First-principles data

r2SCAN meta-GGA gives the (11-20) surface of HfPtGa (P-62c) a specific surface energy of 2.03 J/m².

r2SCAN meta-GGA predicts that the Fe7Mn6(10-14) surface (R-3m) has a specific surface energy of 2.17 J/m².

r2SCAN meta-GGA gives the boron carbide(021) surface (Cm) (remark: may be polar) a specific surface energy of 3.40 J/m².

r2SCAN meta-GGA predicts that the CdLi4O3(010) surface (Imm2) has a specific surface energy of 0.63 J/m².